Q: What does DFT-HSE06 give for Ca2Sn3O8 (C2/m) (remark: or more)?
A: The HSE06 minimum direct CB1–CB2 splitting near the CBM is 3 eV.